We ran r²SCAN+U on Zn3Mn6O16 [P21] and found that its effective hole mass parallel to b is 8.1 mₑ, its effective hole mass 22° away from the [101] direction is 13 mₑ and its effective hole mass 22° away from the [10−1] direction is 24 mₑ.

We ran DFT (r2SCAN) on Na3Bi2ScO6 [C2/m] and found that its effective hole mass parallel to b is 0.83 mₑ and its effective mass of holes in the a direction is 0.88 mₑ.

We ran DFT (r2SCAN) on Ba3SrZn2W2O12 [R3m] and found that its hole eff. mass (ab plane) is 0.93 mₑ and its c-axis hole mass mh,c is 0.94 mₑ.

When SrLaFeO4 [I4mm] is calculated with r²SCAN+U, the hole eff. mass (ab plane) is 0.60 mₑ.

We ran DFT (r2SCAN) on LiSrBS3 [Pnma] and found that its effective hole mass parallel to b is 0.68 mₑ, its effective mass of holes in the a direction is 5.0 mₑ and its c-axis hole mass mh,c is 6.6 mₑ.

When CoFeSb4O12 [Cmmm] is calculated with r²SCAN+U, the c-axis hole mass mh,c is 34 mₑ.

We ran DFT (r2SCAN) on ScPaTiO6 [P-31c] and found that its hole eff. mass (ab plane) is 7.1 mₑ and its c-axis hole mass mh,c is 0.94 mₑ.

When Zn(HF)2(AsF6)2 [P-1] is calculated with r²SCAN+rVV10, the effective hole mass 17° away from the [1−1−1] direction is 4.9 mₑ, the effective hole mass 26° away from the [111] direction is 15 mₑ and the effective hole mass 9° away from the [01−1] direction is 34 mₑ.

We ran DFT (r2SCAN) on zinc selenite (ZnSeO3) [Pbca] and found that its c-axis hole mass mh,c is 3.8 mₑ, its effective hole mass parallel to b is 3.9 mₑ and its effective mass of holes in the a direction is 5.7 mₑ.

When Na2Cu4S3 [C2/m] is calculated with DFT (r2SCAN), the effective hole mass parallel to b is 0.19 mₑ, the effective mass of holes at 6° to the c-axis is 2.0 mₑ and the mh at 6° to the (100) plane normal is 4.8 mₑ.

When Co3(SeO3)3·H2O [P-1] is calculated with r²SCAN+U, the effective hole mass 5° away from the [11−1] direction is 9.5 mₑ and the effective hole mass 15° away from the [1−11] direction is 35 mₑ.

We ran r²SCAN+rVV10 on C24H42As2Br2Pd [P-1] and found that its hole effective mass at 18° from the b axis is 6.3 mₑ and its hole effective mass mh* at 18° from the (001) normal is 12 mₑ.